* cubic In₂O₃, Rh substitutional on In (Rh_In), on the 8a site with 6 O neighbours at a mean 2.18 Å: DFT-HSE06 lowest charge state that is stable 0.00 e
* Mo adatom on pseudomorphic 2 ML Cu/Ru(0001): transition-state theory on r²SCAN+rVV10 (remark: not checked against measurements; a lower site may have been missed; the adatom is metastable, as it's lower once it enters or rearranges the surface; a lower route may have been missed; functionals disagree on its spin; the added element's arrangement is assumed; the prefactor is assumed, and may be tenfold off) adatom-surface atom exchange rate per path at 25 °C 100000 s⁻¹, adatom-surface atom exchange rate per path at 100 °C 3.4e+06 s⁻¹, adatom-surface atom exchange rate per path at 250 °C 1.9e+08 s⁻¹, adatom-surface atom exchange rate per path at 400 °C 1.7e+09 s⁻¹
* transition state of the gas-phase reaction SiCl(CH3)3 + SiH3OSiOSiH3 → Si(CH3)3(SiCl(OSiH3)2), singlet path; second reactant: a molecular model of a twofold Si, which is a silylene; surface modeled: silica: ωB97X-D3(BJ) length of the Si-Cl bond being cleaved 2.37 Å, Mayer bond order of the breaking Si–Cl bond 0.59, Si–Si distance of the bond being formed 2.58 Å, Mayer bond order of the forming Si-Si bond 0.57, Si-Cl distance (forming bond) 2.39 Å, Mayer bond order of the incipient Si···Cl bond 0.55
* monoclinic HfO₂ (P21/c) alloyed with Sc and P at 9.38% and 9.38% of the metal sites, respectively, stress-free, one quasi-random Hf26Sc3P3O64 cell: DFT (LDA) (remark: not checked against measurements) smallest pseudocubic lattice constant 5.029 Å, intermediate pseudocubic lattice parameter 5.093 Å, long-axis lattice parameter of the pseudocubic cell 5.249 Å
* tmeda adsorbed on Ni/Si-terminated NiSi(010) (axes b < a < c), tmeda: tetramethylethylenediamine: r²SCAN+rVV10//rev-vdW-DF2 (remark: the same calculation in rev-vdW-DF2 missed its lab check) E_ads (negative if bound) -1.88 eV, formation energy (gas-phase references: CH₄, NH₃, H₂) 4.61 eV
* junction of two bcc Mo(110) electrodes separated by H at 7.1 atoms per nm², listed from the bottom up, close-packed rows parallel: DFT-PBEsol (remark: the same calculation in r2SCAN missed its lab check; an idealized interface) work of separation at the weakest cut 4.75 J m-2
* LiO₃Ta (R3c), LiNbO3-type structure, in uniaxial strain normal to (0001), lateral lattice held: DFT-r2SCAN true stress at 1.2% elongation 3.38 GPa, true stress at 3% elongation 8.20 GPa, true stress at 6% elongation 15.2 GPa, true stress at 9% elongation 21.1 GPa
* RhSi (Pnma), (011) facet, outer planes as cut: Si2/Si2/Rh2/Rh2 at depths of 0.0/1.1/1.8/2.1 Å, axes: 5.6 × 3.1 × 6.4 Å: rev-vdW-DF2 (remark: not checked against measurements) surface energy per unit area (at mid-range chemical potentials) 2.03 J m-2, surface energy per unit area (Si-poor limit) 2.43 J m-2, surface energy per unit area (Si-rich limit) 1.62 J m-2
* Cl-terminated Si(001)-(2×1), reaction SiH4(g) + Cl* → SiH3* + HCl(g) (exchange with a surface group; the two bonds swap partners) at a surface Ge atom next to Si, 2.36 nm² cell: r²SCAN+rVV10 (remark: not checked against measurements; a higher saddle may lie on the way; other bonds change too; the saddle covers only a later part of the step) barrier height referenced to the adsorbed state 1.59 eV, ΔE‡ measured from the infinitely separated reactants 1.46 eV, reverse barrier height with respect to the products in their adsorbed state 1.13 eV
* NH₂/NH-terminated β-Si₃N₄(0001) (6.0 NH₂ nm⁻², 6.0 NH nm⁻²), band of the bend of NH bonded to two Si (one mode per cell) at the reacting site before the step N-MoF5* + NH3 → N-MoF4(NH2)* + HF (earlier: MoF6 binds at N-H and loses F as HF; one surface proton had also moved), 1.5 nm² cell: rev-vdW-DF2 (remark: such values missed their lab check in r2SCAN+rVV10) band position (harmonic approximation) 1201 cm⁻¹
* SiZr₂ (I4/mcm): r²SCAN with spin–orbit coupling (remark: not checked against measurements) λ 0.218, transport electron-phonon coupling constant λ_tr along a 0.220, c-axis transport electron–phonon coupling constant 0.249, Allen-Dynes logarithmic average phonon frequency 21.5 meV
* reconstructed hydroxylated (0001) surface of hexagonal La₂O₃, carrying OH groups, following adsorption of 5.0 HF per nm², reaction HF(g) → HF(surface, split or whole), 1.20 nm² cell: HSE06//r²SCAN+rVV10 (remark: not checked against measurements; a rebuilt layer, which a real surface needn't reach) mean energy of reaction for building up this coverage from zero -1.84 eV, ΔE_r averaged over the coverage interval starting at 3.3 nm⁻² and ending at this coverage -1.83 eV
* α-cristobalite SiO₂(101) with 4.9 single Si-OH groups per nm², reaction O-TaCl4* + BH3 → O-TaHCl3* + BH2Cl (ligand swap with a co-reactant; following O-H* + TaCl5 → O-TaCl4* + HCl; the grafted Ta is bonded to one O and one OH of the surface), 1.63 nm² cell: RPBE//r²SCAN+rVV10 (remark: not checked against measurements) adsorption energy of the reactant before it reacts (negative values mean binding) -0.45 eV, overall reaction energy, from separated reactants to separated products -0.13 eV, energy of reaction from isolated reactants to isolated products, at the best site identified -0.04 eV, energy change from separated reactants to products still adsorbed on the surface -0.02 eV, energy required to desorb the gaseous product -0.11 eV
* Ti substitution for Si at the (113) TB of C54 TiSi₂, one antisite atom per 0.72 nm², with a the shortest axis and c the longest: DFT-r2SCAN (remark: not checked against measurements; the fracture surfaces are metastable) Rice-Wang strengthening energy per antisite atom (positive = strengthening, negative = embrittling), antisite atom remaining in its as-cleaved surface site 0.65 eV, change in the work of separation per area (antisite atom left where the cleavage finds it) 0.15 J/m², free-surface segregation energy from a substitutional site in bulk TiSi2 (negative if bound) (antisite atom left where the cleavage finds it) -1.19 eV
* gas-phase reaction ScCl2(SH) → ScCl2 + SH: r²SCAN-D4//PBE0-D3(BJ) (remark: not checked against measurements) bond dissociation enthalpy at 298 K 382.8 kJ/mol
* gas-phase dissociation InHMe → InH + CH3: B2GP-PLYP-D3(BJ)//ωB97X-D3(BJ) (remark: not checked against measurements) bond cleavage energy at 0 K 1.05 eV
* clean anatase TiO₂(101), Cl atom (in Cl3MoO; bonded to Mo; Cl-Mo 2.29 Å) of reacted MoOCl4 (split into Cl3MoO (on O and Ti) and Cl (on Ti)), coverage 0.86 per nm²: r²SCAN on r²SCAN+rVV10 geometries (remark: other products may be lower) Bader atomic charge q(Cl) in the electronic ground state -0.44 e, Bader charge on core-ionised Cl, counting the hole's positive charge 0.13 e, number of electrons gained by the adsorbate on core-hole formation from Bader analysis, which overestimates the charge transfer 0.31
* In-Ga-Zn oxide (amorphous, 1:2:1 metal atomic ratio), Ga atom (bonded to 4 O; 3.28 Å from the defect) at an O vacancy holding one H (charge -1; as H on metal; the missing O was bonded to 1 In, 2 Ga and 1 Zn; nearest metals Ga at 1.6 Å, In at 1.8 Å, Ga at 2.1 Å, Zn at 2.6 Å and Zn at 3.6 Å): DFT-r2SCAN (remark: not checked against measurements; a learned potential made the glass; metals trap two of the electrons, and in HSE06 such forms are almost never as stable as charge +1; without the cell's charged background, about 0.2 eV higher per unit of positive charge; with the core hole its sign may differ) initial-state Ga 1s binding energy relative to the average for gallium in the defect-free film -0.13 eV, initial-state Ga 1s core-level shift (CLS) from the same atom's binding energy in the pristine structure 0.02 eV
* cubic Y2O3 (Ia-3), interstitial O, charge +1, spin 1/2, about C1 symmetry, nucleus: O with 4 Y at 2.22 to 2.33 Å, 2.94 Å from the atom with the most spin: DFT-HSE06 ¹⁷O A_iso -3.49 MHz, axial component of the ¹⁷O hyperfine tensor, (A∥ − A_iso)/2 -3.45 MHz, C_Q(¹⁷O) -0.94 MHz, asymmetry parameter η 0.35, local spin population from Voronoi analysis 0.018 electrons, s contribution to the site's PAW-sphere spin magnetisation 0.001 electrons
* Ir(111) under a methylated silica monolayer that faces it with 4 metal-bound oxygens per Si8O12 cell, a model of a low-k dielectric: DFT-r2SCAN (remark: not checked against measurements; an idealized interface) energy gained as the hydroxylated monolayer bonds to the metal and releases H2 (positive if favorable) -0.424 J/m²
* zinc-blende AlAs, As vacancy defect (Vac_As), in its lowest form at each charge: DFT-r2SCAN (remark: not checked against measurements) relaxation volume in charge state +3 with the Fermi level at the valence band maximum 19.0 Å3, relaxation volume in charge state +3 with the Fermi level at the conduction band minimum 9.6 Å3, ∂E^f/∂ε_biax, (001) plane, tensile ε > 0, q = +3, E_F = VBM -94 meV/%, dE_f/dε (uniaxial stress ∥ [110], tensile ε > 0, q = +3, E_F = E_VBM) -47 meV/%
* gas-phase dissociative ionization e⁻ + Ti(NH2)2(NMe2)2 → Ti(NH2)2(NMe2)⁺ + NMe2 + 2 e⁻: r²SCAN-D4//ωB97X-D3(BJ) (remark: not checked against measurements) 0 K thermochemical threshold energy 9.08 eV
* gaseous AlH(OMe)2⁺, doublet, cation of: hydridodimethoxoaluminium: ωB97X-D3(BJ) zero-point energy correction 2.397 eV
* 4H-CSi, Si vacancy defect (Vac_Si), 4H polytype, charge -1, spin 3/2, on the hexagonal site of Si, about C3v symmetry, nucleus: Si with 4 C at 1.88 to 1.89 Å, 4.74 Å from the atom with the most spin, mean of 3 alike: DFT-HSE06 (remark: the isotropic part lacks core polarization) ²⁹Si A-tensor principal component of least magnitude 0.48 MHz, ²⁹Si hyperfine parameter A_2 (principal values ordered by magnitude) 0.63 MHz, silicon-29 hyperfine interaction along the principal axis of strongest coupling 0.71 MHz
* gaseous AlH3(NMe3)⁺, doublet, cation of: trihydrido(trimethylamine)aluminium: ωB97X-D3(BJ) zero-point energy correction 3.881 eV
* gaseous SnF4(AsH3)⁺, doublet, in loosely held pieces, cation of: (arsine)tetrafluorotin: ωB97X-D3(BJ) Sn-F distance (min.) 1.865 Å, tin–arsenic distance 4.410 Å
* Hf(NMe2)4 adsorbed on bare Ni(111), coverage 1.20 per nm², intact: rev-vdW-DF2 shortest bond from adsorbate Hf to surface Ni 2.76 Å
* metal-insulator-metal stack (amorphous Al₂O₃, Mo(110) electrodes, O excess of 6.2 atoms/nm²), Al atom (bonded to 4 O at 1.77 to 1.79 Å; 3.2 Å into the amorphous Al2O3 from the electrode's outer plane) in a stack: r²SCAN ΔSCF (remark: atoms' shifts narrowly missed their lab check; one small model of the interface; the stack has a lower, rebuilt form; the shift's zero is unsure by a few tenths of an eV; the frozen core made Al's shifts 12% off in test molecules) core-level shift (CLS) of Al 2p from its mean binding energy in amorphous Al₂O₃ between 3 and 5.5 Å from the metal 0.10 eV
* gas-phase dissociative ionization e⁻ + SbMe2(iPr) → SbMe(iPr)⁺ + CH3 + 2 e⁻: ωB97M-V//ωB97X-D3(BJ) (remark: not checked against measurements) 0 K thermochemical threshold energy 9.75 eV
* MoP (P6̄m2), freestanding [101̄0]-oriented nanowire, 0.63 nm in diameter,, 12 atoms per repeat, as Mo6P6, 300 K, current along the wire: PBEsol on rescaled r²SCAN geometries (remark: not checked against measurements; partly reconstructed from the ideal cut) ballistic Landauer conductance 1.99 G₀, ballistic electrical conductance divided by cross-section area 0.506 ×10¹⁵ S/m², area-normalized ballistic conductance relative to bulk 0.817, bulk-normalized conductivity (CRTA, same τ as bulk) 0.490
* gaseous ReBr3, name: rhenium tribromide: ωB97X-D3(BJ) harmonic frequency 1 of 6 (lowest to highest) 20 cm⁻¹, harmonic frequency 2 of 6 (lowest to highest) 58 cm⁻¹, harmonic frequency 3 of 6 (lowest to highest) 83 cm⁻¹, harmonic frequency 4 of 6 (lowest to highest) 248 cm⁻¹, harmonic frequency 5 of 6 (lowest to highest) 289 cm⁻¹, harmonic frequency 6 of 6 (lowest to highest) 302 cm⁻¹
* gas-phase reaction Zn(acac)2(CO) → Zn(acac)2 + CO, acac: acetylacetonato: ωB97M(2)//PBE0-D3(BJ) (remark: not checked against measurements; a ligand is only loosely held) bond dissociation enthalpy at 298 K 6.7 kJ/mol